First-principles data

crystal, system, method, d_min(Mo–O) [angstrom], longest Mo–O bond [angstrom], minimum bond distance r_min(Mo–Mo) [angstrom], Mo-Mo bond length (max) [angstrom], surface–adsorbate Mo–O bond length [angstrom]
(110) surface of molybdenum with a 2×1 superstructure of oxygen in threefold hollows at half-monolayer coverage, "surface Mo atom (bonded to 2 O and 10 Mo, and to O of the adsorbate; 1.1 Å below the adsorbate-free surface's top heavy atom) beside intact adsorbed RuCpEt(CO)2, surface concentration Γ = 0.89 nm⁻²", r²SCAN+rVV10, 2.04, 2.10, 2.61, 3.19, 2.33